Calculated properties

TaEuBa2O6 (R-3, rhombohedral), at T = 300 K; r2SCAN; a-axis phonon thermal conductivity κph: 1.4 W/(m K); phonon thermal conductivity along b: 1.4 W/(m K); c-axis phonon thermal conductivity kph: 1.6 W/(m K)
Sn3In2S7 (P2_1/m, monoclinic); r²SCAN + SOC (remark: The undoped crystal's own electrons and holes change the coefficient by 10 μV/K or more up to 10¹⁸ per cm³ at 600 K and up to 10¹⁹ at 900 K, and the second set's often at heavier doping and lower temperature too. Those values hang on the gap, and on giving electrons and holes the same relaxation time. r2SCAN usually makes a gap too narrow. HSE06 gives these bands a gap of 1.02 eV); zero-doping Seebeck coefficient at 300 K in the third most conductive principal direction: -358 μV K⁻¹